Computed values

We ran HSE06 on the (110) facet of AgScSrSeTe2 (space group Cmcm) (8.1 Å thin film) and found that its electron affinity is 3.22 eV.

We ran PBEsol on the (10-10) facet of AgRbF2 (space group R-3m) (11.8 Å thin film) and found that its electron affinity is 3.08 eV.

When an ultrathin sheet of Sn2HfS3Se3 (space group R3) (number of layers: 2) is calculated with optPBE-vdW (remark: doubtful), the electron affinity is 5.73 eV.

When the (001) facet of trirutile-type Ta2NiO6 (9.0 Å thin film) is calculated with HSE06, the electron affinity is 4.31 eV.

When the (11-20) facet of InB2P2As (space group P3m1) (7.0 Å thin film) is calculated with HSE06, the electron affinity is 4.26 eV.

We ran vdW-DF on the point defect I_Se (2-fold site) in a sheet of GaSe2 (1/48 substitution) and found that its electron affinity is 4.35 eV.

We ran MS1 on the (001) surface of FrCdI3 (space group C2/m) (12.2 Å film) and found that its electron affinity is 2.55 eV.

When the (100) surface of CaHOF (space group Pmn21) (10.6 Å film) is calculated with PBEsol+D3(BJ), the electron affinity is 1.54 eV.

When the (001) facet of SnGe3 (space group Cmcm) (H-terminated 4.2 Å slab) is calculated with HSE06, the electron affinity is 2.92 eV.

We ran r2SCAN+D4 on the (100) surface of ThCl4 (space group I41/a) (6.4 Å film) (remark: doubtful: the cells may differ in a second way, such as a distortion that only some of them made, so their differences needn't come from the stated change) and found that its electron affinity is 3.87 eV.

When a sheet of CaI2 (space group R-3m) (4 layers) is calculated with HLE17, the electron affinity is 3.85 eV.

We ran HSE06 on the (001) facet of SnSr2S3 (space group C2/c) (11.9 Å thin film) and found that its electron affinity is 1.31 eV.